Computed values

Task: estimate the TM result for In2Ga3AlAs6 (space group C222) (-1.5% biaxial strain in the (001) plane).
Answer: strain energy per atom 3.775 meV atom⁻¹ and ⟨σ∥⟩ (tension positive) -1.423 GPa

Q: What does vdW-DF-C09 give for CSi4 (space group Imm2)?
A: The density of states within about 0.2 eV of the Fermi energy is 0.054 states/eV per atom.